## (11$\bar{2}$0) ordered Si$_{0.5}$Ge$_{0.5}$ surface (space group No. 156), 6.0 Å film, hydrogen-capped
DFT (PBE) results
nucleus-to-nucleus film thickness excluding hydrogen atoms: 4.025 Å
d$_{min}$ (non-H atoms only): 2.365 Å